crystal & space group & system & functional & remark & result \\
\hline
rhombohedral ordered Cd$_{0.8}$Zn$_{0.2}$S$_{0.8}$Se$_{0.2}$ & #160 & - & PBEsol & - & hole mass (harmonic mean over directions) 0.268 m_e; shear modulus (Hill average) 19.17 GPa; Young's modulus (Hill average) 52.14 GPa; elastic constant C11 92.60 GPa; elastic constant C12 48.13 GPa \\
Heusler TiPd$_2$Sn & - & - & PBEsol+DMFT & - & largest lasting moment of a d shell in the paramagnet 0.242 μB; largest instantaneous moment of a d shell 1.638 μB; mass enhancement of the quasiparticles 1.226 \\
orthorhombic Zr$_3$PdPt$_2$Zn$_3$In$_3$ & #44 & at 10 GPa & HSE06 & - & calculated band gap 0.00 eV \\
tetragonal BaLu$_2$As$_2$ & #139 & on the lattice of BaSc2As2 & HSE06 & - & calculated band gap 0.00 eV \\
CdHOBr & P63mc & +4.5% biaxial strain in the (0001) plane, other dimensions held & PBEsol & - & energy relative to the unstrained cell 23.66 meV/atom; mean in-plane stress, positive in tension 4.751 GPa \\
hexagonal Zr$_3$NiAuCuAl$_3$ & #174 & - & PET-OMat-S (machine-learned potential) & - & lowest optical phonon at the zone centre (negative if imaginary) 101.8 cm⁻¹ \\
HfZrSn2Se8 & P-1 & - & vdW-DF-cx & doubtful: it includes the strain energy of another functional's geometry & energy of formation -0.80 eV per atom \\
cubic TaPt$_3$ & #221 & on the lattice of TaRu3 & BLYP & - & density of states within about 0.2 eV of the Fermi level 1.312 states/eV per atom; mean Fermi velocity 2.547 10⁵ m/s \\